We ran r2SCAN-D4/SMD//B3LYP-D4 on the aqueous cleavage of the Ti-O bond of Ti(OH)3-OTi(OH)3 (a cluster model of TiO2) by H3PO4 (3 further explicit waters, etchant at 1 mol/L, a path on which the metal first binds the new group) (remark: this method missed its lab check; the change with temperature is unreliable; rough, as its top isn't a saddle; B3LYP-D4 and ωB97M-V disagree, so the saddle may be misplaced; the metal has fewer neighbors than in many solids, so may react far more easily than its film; the metal may hold too few waters; ωB97M-V's barriers on metals are below measured ones; forms with a further bridge, which can be much lower, were left out) and found that its log10 of the Eyring rate per bond in s⁻¹ (80 °C, 1 mol/L of etchant) is 6.2 and its log10 of the Eyring rate per bond in s⁻¹ (160 °C, 1 mol/L of etchant) is 7.6. We ran PBE0-D3(BJ)/SMD//B3LYP-D4 on the aqueous cleavage of the Al-O bond of Al(OH)2(H2O)-OSi(OH)3 (a cluster model of a silicate of Al) by two HF (pathway with the new ligand coordinating to the metal first, 3 additional explicit waters, preformed etchant complex at 1 mol/L) (remark: this method missed its lab check; the change with temperature is unreliable; the metal has fewer neighbors than in many solids, so may react far more easily than its film; the metal may hold too few waters; ωB97M-V's barriers on metals are below measured ones; forms with a further bridge, which can be much lower, were left out) and found that its log10 of the Eyring rate per bond in s⁻¹ (80 °C, 1 mol/L of preassociated etchant) is 6.9.